Simulation summary

Compound	Case	Theory	Remark	Stable charge with the Fermi level at the VBM of 4H-SiC [e]	Stable charge with the Fermi level at the CBM of 4H-SiC [e]
a C vacancy near the interface of nitrided SiO2 on the polar faces of 4H-SiC	3.8 Å into the 4H-SiC from interface 1, the Si face, (0001), of 4H-SiC against nitrided SiO2	TASK	one site in one model; shallow levels aren't counted	2	-2